{"formula": "clean InN(0001)-2×2 with In adatoms", "case": "reaction H2O(g) → OH* + H* (dissociative adsorption; OH goes to the In rest atom and H to the In adatom) at an adatom and the nearest rest atom (bare In and bare In), 1.30 nm² cell", "xc": "r2SCAN+rVV10", "d_O-In (new bond, final state) [angstrom]": 2.15, "d_H-In (new bond, final state) [angstrom]": 2.07}